Simulation summary

Q: What does rev-vdW-DF2//r²SCAN+rVV10 give for AlMe2Cl adsorbed on α-cristobalite SiO2(101) with 4.9 Cl per nm² (coverage 0.61 per nm², reacted: split into AlCH3Cl2 (with Cl from the surface, on Cl) and CH3 (on Si), 1 Al-C bond opened) (remark: not checked against measurements; counts from the monomer, though the vapour can be largely dimers; other products may be lower)?
A: The reactive adsorption energy E_ads vs. gas-phase adsorbate (more negative = stronger binding) is -1.24 eV.

Q: What does B3LYP-D4/C-PCM give for the first transition state for Y–O bond cleavage in YCl₂(H₂O)-OY(OH)₂(H₂O) (Y₂O₃ cluster model) by HF in water (3 further explicit waters, etchant at 1 mol/L, a path on which the metal first binds the new group; at this point: Y-F forms)?
A: The Y-O bond distance (bond to the leaving group) is 2.239 Å, the unsigned wavenumber of the imaginary mode is 104 cm⁻¹, the length of the partially formed Y-F bond is 3.029 Å and the angle between the incoming and leaving groups at the reaction center is 76 deg.

Task: estimate the r2SCAN meta-GGA result for O-site S (SO) in alpha-Al₂O₃ (R3̄c) (total magnetic moment 1 μB for q = +1 and 0 μB for q = 0) (remark: one charge is never the lowest (negative U); such energies were too low in their lab check).
Answer: vertical emission energy for radiative electron capture at charge state +1 4.89 eV, vertical absorption energy for exciting an electron from the defect at charge 0 to the conduction band 7.06 eV, E_em for hole capture at q = 0 (vertical, if radiative) 0.09 eV and vertical photoionization energy for hole emission from charge state +1 2.26 eV

Q: What does r²SCAN+rVV10 give for Pt(MeCp)Me3 adsorbed on Mo(110), with half a layer of O in threefold hollows (2×1) (molecular adsorbate, areal density 0.89 nm⁻²)?
A: The minimum non-bonding separation of adsorbate C from surface Mo is 3.06 Å, the largest change in d(Pt–C) from the free to the adsorbed molecule is 0.036 Å and the largest change in C-C bond length on adsorption is 0.017 Å.

Task: estimate the r2SCAN meta-GGA result for an O atom (neighbours Zn at 1.91 Å (which has 3 O), Zn at 1.98 Å (4 O), Zn at 1.98 Å (4 O), Zn at 2.07 Å (4 O); 3.52 Å from the defect) at an O vacancy (charge +1; the missing O was bonded to 1 In and 2 Zn; nearest metals Zn at 1.9 Å, Zn at 1.9 Å, In at 2.3 Å, Zn at 2.8 Å and Zn at 3.1 Å) in amorphous In-Ga-Zn-O (In:Ga:Zn = 5:1:6) (remark: not checked against measurements; a learned potential made the glass; it may ionize in a larger cell; this form is never the stable one in HSE06).
Answer: isotropic ¹⁷O hyperfine constant a_iso -26.9 MHz, principal ¹⁷O hyperfine coupling constant of smallest magnitude -20.6 MHz, ¹⁷O hyperfine coupling A_yy (intermediate-magnitude principal value) -20.8 MHz and ¹⁷O hyperfine tensor eigenvalue of greatest magnitude -39.2 MHz

Task: estimate the PW6B95-D3(BJ)//ωB97X-D3(BJ) result for the gas-phase reaction HfI4 + Si(NH2)(OSiH3)3 → Hf(NH2)I3 + SiI(OSiH3)3 (second reactant: a molecular model of an amino group on oxide; surface modeled: silicon oxynitride) (remark: not checked against measurements; the pair has a much lower bound form, so the molecule may stay on the site instead).
Answer: ΔH of reaction at 298 K 53.6 kJ/mol

Task: estimate the PBEsol (partly with r²SCAN force constants) + T-matrix and Boltzmann transport result for In-site Cu (CuIn) in zinc-blende InP (defect charge -2, concentration 1e20 cm⁻³, carrier-phonon scattering not included) (remark: the same calculation in r2SCAN missed its lab check on dopants that give free carriers; the defect's scattering is probably a little low; the change in the bonds probably reaches beyond the atoms calculated).
Answer: 200 K lattice thermal conductivity 46.5 W/m-K, 400 K lattice thermal conductivity 23.2 W/m-K and 600 K lattice thermal conductivity 14.6 W/m-K

Q: What does PBE0-D3(BJ)//ωB97X-D3(BJ) give for the gas-phase dissociation ClCO → CCl + O (remark: not checked against measurements)?
A: The dissociation energy at 0 K is 7.29 eV.

Q: What does r2SCAN meta-GGA give for an In atom (bonded to 5 O and 1 H; to 6 O without the defect; 2.26 Å from the defect) at an O vacancy holding one H (charge +1; as H on metal; the missing O was bonded to 3 In and 1 Zn; nearest metals In at 2.1 Å, In at 2.3 Å, Zn at 2.3 Å, In at 2.4 Å and Zn at 3.2 Å) in amorphous In-Ga-Zn oxide (In:Ga:Zn = 4:2:3) (remark: such values missed their lab check, which had only other elements; a learned potential made the glass)?
A: The ¹¹⁵In nuclear quadrupole coupling constant (C_Q) is 292 MHz and the η (EFG) is 0.84.

Task: estimate the r²SCAN+rVV10 result for perovskite SrTiO3 with 1 Ba for Sr in 4 formula units ((001) film at +1% biaxial strain, space group Pmm2) (remark: not checked against measurements; for one orientation of the dopants).
Answer: effective coordination number (ECoN) of Sr 11.8, maximum Sr displacement from the ideal position 0.12 Å, average distance from Ti to its bonded neighbors 1.949 Å, smallest nearest-neighbor distance around Ti 1.877 Å, effective coordination number (ECoN) of Ti 5.6 and maximum Ti displacement from the ideal position 0.14 Å

Task: estimate the optB88-vdW//r²SCAN+rVV10 result for the reaction Mo(C6H6)2 → Mo(C6H6)* + C6H6* at a full inhibitor layer of acetylacetone (enol) (bound by Hacac → C5H7O2* + ½ H2; 2.7 per nm²) on bare W(110) (1.48 nm² cell) (remark: not checked against measurements; a structure isn't fully relaxed; from a constrained structure, not a true saddle; the inhibitors move aside, over an unknown barrier).
Answer: transition-state level, with the zero of energy at the separated reactants 5.43 eV, energy barrier with respect to the adsorbed state 6.19 eV and ΔE_TS = E_TS(with inhibitor) − E_TS(without inhibitor), best site on each surface 8.20 eV

Task: estimate the r²SCAN+rVV10 result for the reaction Si-CH3 + NH3 → Si-NH2 + CH4 of one molecule with one Si-CH3 bond in organosilicate glass (SiCOH) with CH3/Si = 1 (Si₂₂C₂₂O₃₃H₆₆ model) (transition state of attack on Si bonded to 3 O and 1 C, at one 1.84 Å bond chosen for a low-energy TS, the leaving C linked to 3 H and 1 Si with angles of 110°, 111° and 113° to that bond) (remark: the glass is a bond-switching model).
Answer: Bader charge on the attacked Si atom 3.17 e, QTAIM charge of the leaving C atom -0.43 e, net Bader charge on the reacting molecule's N -1.53 e and transferred-H Bader charge 0.50 e